First-principles data

DFT-r2SCAN gives Sn12Rh4La (space group Im-3) a net moment of 0.00 μB/atom.